Formula; System; Theory; Remark; Barrier to permeation (highest point of the easiest path through the glass, relative to the free gas) [eV]; Barrier to diffusion (highest point of the easiest path through the glass, relative to the lowest site) [eV]
amorphous phase of SiO2; one CO molecule, closest guest–host pair C···O at 2.74 Å, in one cell's bottleneck, bounded by a ring of 9 Si plus 9 O and centred 2.56 Å from the nearest atom of the glass without the guest; PBE0-D3(BJ) on r2SCAN+rVV10 geometries; "not checked against measurements; a learned potential made the glass"; 0.00; 0.31